First-principles data

Sc6InN7 in R-3m (+3% biaxial strain in the (0001) plane) was studied in GGA-PBEsol, where its out-of-plane strain ε⊥ for the (0001) orientation equals -1.443 %.

Within GGA-PBEsol, Al4NiPt3 in R3 (-0.5% biaxial strain in the (0001) plane) is found to have an out-of-plane strain ε⊥ for the (0001) orientation of 0.468 %.

Within r²SCAN, Al2Se3 in R3 (+2.25% biaxial strain in the (0001) plane) is found to have an out-of-plane strain ε⊥ for the (0001) orientation of -1.097 %.

Na6S5O in P31m (-0.5% biaxial strain in the (0001) plane) was studied in GGA-PBEsol, where its out-of-plane strain ε⊥ for the (0001) orientation equals 0.162 %.

VWTiC2 in R3m (+1.2% biaxial strain in the (0001) plane) was studied in r²SCAN, where its out-of-plane strain ε⊥ for the (0001) orientation equals -0.766 %.

Within rev-vdW-DF2, ScGe2SbTe5 in P3m1 (-3% biaxial strain in the (0001) plane) is found to have an out-of-plane strain ε⊥ for the (0001) orientation of 2.425 %.

Within GGA-PBE, SiGe in R-3m (-2% biaxial strain in the (0001) plane) is found to have an out-of-plane strain ε⊥ for the (0001) orientation of 0.788 %.

AlTi4N3 MAX phase (-1.6% biaxial strain in the (0001) plane) was studied in GGA-PBEsol, where its out-of-plane strain ε⊥ for the (0001) orientation equals 0.943 %.

1T-HfSe2 in P-3m1 (-1% biaxial strain in the (0001) plane) was studied in PBE+D3(BJ), where its out-of-plane strain ε⊥ for the (0001) orientation equals 0.374 %.

V3NbTa2N6 in P-6 (+1% biaxial strain in the (0001) plane) was studied in r²SCAN, where its out-of-plane strain ε⊥ for the (0001) orientation equals -0.444 %.

Ca6MgTl in R-3m (-3% biaxial strain in the (0001) plane) was studied in r²SCAN, where its out-of-plane strain ε⊥ for the (0001) orientation equals 1.056 %.

Within rVV10, Ta2WNbS3Te3Se2 in P3m1 (-2% biaxial strain in the (0001) plane) is found to have an out-of-plane strain ε⊥ for the (0001) orientation of 0.787 %.

Within GGA-PBE, PbTe in P63/mmc (-3% biaxial strain in the (0001) plane) is found to have an out-of-plane strain ε⊥ for the (0001) orientation of 2.651 %.

SnPt2Li in P63/mmc (-0.75% biaxial strain in the (0001) plane) was studied in r²SCAN, where its out-of-plane strain ε⊥ for the (0001) orientation equals 0.900 %.

Within PBE+D3(BJ), ZrHf2S6 in R-3 (+2% biaxial strain in the (0001) plane) is found to have an out-of-plane strain ε⊥ for the (0001) orientation of -0.824 %.

W4S3Se5 in P3m1 (-1% biaxial strain in the (0001) plane) was studied in PBE+D3(BJ), where its out-of-plane strain ε⊥ for the (0001) orientation equals 0.374 %.

Ge3Si in P63mc (-1.6% biaxial strain in the (0001) plane) was studied in GGA-PBEsol, where its out-of-plane strain ε⊥ for the (0001) orientation equals 0.595 %.

Within GGA-PBE, Co3PtGeSi3 in R3 (-1.2% biaxial strain in the (0001) plane) is found to have an out-of-plane strain ε⊥ for the (0001) orientation of 1.117 %.

Co8MoNb2Ta in R3m (-1% biaxial strain in the (0001) plane) was studied in GGA-PBEsol, where its out-of-plane strain ε⊥ for the (0001) orientation equals 0.702 %.

Hg2Cd3S3Se2 in R3m (-0.5% biaxial strain in the (0001) plane) was studied in GGA-PBE, where its out-of-plane strain ε⊥ for the (0001) orientation equals 0.414 %.

Within GGA-PBEsol, alpha-quartz SiO2 (+1% biaxial strain in the (0001) plane) is found to have an out-of-plane strain ε⊥ for the (0001) orientation of -0.118 %.

GaInS2 in P-3m1 (-0.75% biaxial strain in the (0001) plane) was studied in PBE+D3(BJ), where its out-of-plane strain ε⊥ for the (0001) orientation equals 0.452 %.

Within GGA-PBEsol, wurtzite InAs (-1% biaxial strain in the (0001) plane) is found to have an out-of-plane strain ε⊥ for the (0001) orientation of 0.574 %.

Al2BiLaO6 in R32 (+0.75% biaxial strain in the (0001) plane) was studied in GGA-PBE, where its out-of-plane strain ε⊥ for the (0001) orientation equals -0.355 %.

Co3Cu2 in P3m1 (-2% biaxial strain in the (0001) plane) was studied in GGA-PBE, where its out-of-plane strain ε⊥ for the (0001) orientation equals 1.267 %.

Within GGA-PBEsol, Ta3Zr2C5 in R-3m (-3.6% biaxial strain in the (0001) plane) is found to have an out-of-plane strain ε⊥ for the (0001) orientation of 2.474 %.

Within r²SCAN, akimotoite (MgSiO3) (+1.5% biaxial strain in the (0001) plane) is found to have an out-of-plane strain ε⊥ for the (0001) orientation of -0.637 %.

Within GGA-PBEsol, Mo6InS8 in R-3 (-2.25% biaxial strain in the (0001) plane) is found to have an out-of-plane strain ε⊥ for the (0001) orientation of 3.118 %.

W2Se3Te in P3m1 (+1% biaxial strain in the (0001) plane) was studied in rev-vdW-DF2, where its out-of-plane strain ε⊥ for the (0001) orientation equals -0.467 %.

Within GGA-PBE, Al6As5Sb in P3m1 (-0.5% biaxial strain in the (0001) plane) is found to have an out-of-plane strain ε⊥ for the (0001) orientation of 0.244 %.

Within GGA-PBE, Cd7S6Se in R3m (-1.5% biaxial strain in the (0001) plane) is found to have an out-of-plane strain ε⊥ for the (0001) orientation of 1.259 %.

Within GGA-PBEsol, HfZr2Ti2N5 in R3m (+2.4% biaxial strain in the (0001) plane) is found to have an out-of-plane strain ε⊥ for the (0001) orientation of -1.911 %.